{"formula": "Ca10(AsO4)6(CO3)", "sg": "P1", "xc": "r2SCAN", "average electron effective mass [m0]": 0.52}
{"formula": "ScHgCsBr6", "sg": "P312", "xc": "r2SCAN+rVV10", "average electron effective mass [m0]": 1.10}
{"formula": "PtK2Br6", "sg": "C2/m", "xc": "r2SCAN+rVV10", "average electron effective mass [m0]": 0.60}
{"formula": "Cs2SrP4O12", "sg": "I-4", "xc": "r2SCAN", "average electron effective mass [m0]": 0.54}